| Crystal | Space group | Case | Functional | Remark | Isotropic ¹³C hyperfine coupling a [MHz] | Axial ¹³C hyperfine coupling b (A∥ = a + 2b) [MHz] | Net spin on the atom (in its Voronoi cell) [electrons] |
|---|---|---|---|---|---|---|---|
| 3C-SiC | F-43m | vanadium (V, which isn't a vacancy) on Si's site, 3C polytype, charge 0, spin 1/2, about D2d symmetry, nucleus: C with 4 Si at 1.88 to 1.89 Å, 4.75 Å from the atom with the most spin, mean of 4 alike | PBEsol on HSE06 geometries | not a gapped ground state in this method | 1.27 | -0.08 | -0.001 |
| diamond (C) | - | Ru_{C} center, charge +1, spin 1/2, about D2d symmetry, nucleus: C with 3 C at 1.51 to 1.52 Å and 1 Ru at 1.82 Å, 1.82 Å from the atom with the most spin, mean of 4 alike | PBEsol on HSE06 geometries | another electronic state than HSE06's; not a gapped ground state in this method | -4.21 | 0.70 | 0.007 |